DFT results

Compound	Space group	Method	Calculated excess of the least direct gap over the band gap in TASK [eV]
YAl2N3	Cmc21	TASK	0.21
tungsten bronze barium sodium niobate	No. 100	TASK	0.03
Ba3ZnO4	No. 62	TASK	0.00
cadmium thiogallate (CdGa2S4)	-	TASK	0.00
Ag2MgGeTe4	No. 121	TASK	0.00
MgGa2SnN4	No. 7	TASK	0.00
Ruddlesden–Popper Ba3Sn2O7	-	TASK	0.32
Zn2GeS4	No. 82	TASK	0.09
BeGeN2	No. 33	TASK	0.00
InAlTe3	No. 9	TASK	0.17
Zn2Si2AsP3	No. 5	TASK	0.03
aluminum arsenide	-	TASK	1.27